Simulation summary

r²SCAN+D3(BJ) run on Zr₂TiSe₃Te₃ (No. 8), 2D slab, 2 layers finished: cleavage energy = 0.38 J/m²
r²SCAN+rVV10 run on CrPd₂O₆ (No. 12), 2D slab, 1 layer finished: cleavage energy = 0.39 J/m²
HSE06+D3 run on Sn₂S₃Se (No. 2), 2D slab, 1 layer finished: cleavage energy = 0.20 J/m²
rVV10 run on AlAsSiS (No. 156), 2D slab, 2 layers finished: cleavage energy = 0.33 J/m²
rVV10 run on V₂Sn₃Se₁₀ (No. 12), 2D slab, 1 layer finished: cleavage energy = 0.39 J/m²
HSE06+D3 run on Ga₂Te₅ (No. 12), 2D slab, 2 layers finished: cleavage energy = 0.22 J/m²
rVV10 run on VOF₃ (No. 36), 2D slab, 1 layer finished: cleavage energy = 0.29 J/m²
HSE06+D3 run on Sb₆STe₈ (No. 8), 2D slab, 2 layers finished: cleavage energy = 0.26 J/m²